First-principles data

SrAuO2 (P4/mmm) by LDA -> E_form -1.72 eV per atom